Simulation summary

* 2H-MoS2 (space group P63/mmc) with Sb replacing 1% of the S atoms (3.7×10²⁰ cm⁻³), bulk layered crystal, periodic array of neutral dopants, at the undoped r2SCAN+rVV10 lattice, no spin-orbit coupling: TASK on r²SCAN+rVV10 geometries (remark: the same calculation in HSE06 missed its lab check) optical effective mass of the holes 0.813 m_e, unscreened plasma energy 0.791 eV
* Be-substituted GaAlAs2 (P-4m2, 3.12% of Ga atoms replaced, dopant density 3.4×10²⁰ cm⁻³), ordered alloy, periodic array of neutral dopants, at the undoped r2SCAN lattice, no spin-orbit coupling: TASK on r²SCAN geometries (remark: the same calculation in HSE06 missed its lab check) optical effective mass of the holes 0.470 m_e, unscreened plasma energy 1.00 eV